Calculated properties

ScGa4AlN6 (P3m1), neutral N vacancy (site 4 of 6), 36-atom cell | DD-RSH-CAM | calculated HOMO-LUMO gap: 1.584 eV | net magnetic moment of the simulation cell (spin only): 1 μ_B | largest on-site spin moment: 0.145 μ_B
As2ClCu2F9 (P1), pair arrangement: intermediate | HSE06+D3(BJ) (remark: not the ground state) | calculated HOMO-LUMO gap: 3.473 eV | net magnetic moment of the simulation cell (spin only): 4 μ_B | largest on-site spin moment: 0.840 μ_B